First-principles data

Crystal; Space group; Theory; Result
Ni3Pb2O8; C2/m, no. 12; r²SCAN+U; "density 6.97 g/cm³; energy above competing phases 157 meV/atom"
LiLa2IrO6; P21/c; r²SCAN; "density 7.72 g/cm³; energy above competing phases -39 meV/atom; cohesive energy 5.94 eV/atom"
CuLuO2; P6_3/mmc, no. 194; r²SCAN; "density 7.76 g/cm³; energy above competing phases 27 meV/atom; cohesive energy 6.05 eV/atom"
Mn4Co2NiPd; P4/mmm; r²SCAN; "density 8.22 g/cm³; cohesive energy 4.12 eV/atom; states at Fermi level 0.41 per eV per atom"